We ran r²SCAN+rVV10 on Sr2InBi2 in Cmc21 and found that its states at Fermi level with spin-orbit coupling is 0.27 per eV per atom.
We ran r²SCAN+rVV10 on C6H5N3OS in P21 and found that its distance to the next valence band is 0.00 eV.
We ran r²SCAN on Ag4Te in I4/m and found that its density is 9.37 g/cm³.
When ScFe4Zn in F-43m is calculated with r²SCAN, the states at the Fermi level is 0.46 per eV per atom.
When Y8Si3Te4S in R-3m is calculated with r²SCAN+rVV10, the bulk modulus is 70 GPa.
When VRuIrGa in F-43m is calculated with r²SCAN + spin-orbit coupling, the orbital moments (spins along a, V) is 0.017 μB, the orbital moments (spins along a, Ru) is 0.015 μB and the orbital moments (spins along a, Ir) is 0.025 μB.
When Li5PtO4 in P-1 is calculated with r²SCAN, the electron density of states mass is 16 m_e, the effective density of conduction states at 300 K is 1.6e+21 per cm³, the distance to the next conduction band of its spin is 2.74 eV, the hole mass is 3.6 m_e, the hole density of states mass is 3.7 m_e and the effective density of valence states at 300 K is 1.8e+20 per cm³.
We ran r²SCAN shifted to the HSE06 gap on MgPtAu2O4 in P2/m and found that its refractive index at long wavelengths is 3.02, its electronic permittivity is 9.10, its refractive index at 589 nm is 2.92, its birefringence at long wavelengths is 0.386, its birefringence at 589 nm is 0.436 and its onset of direct absorption at 1 per μm is 1.49 eV.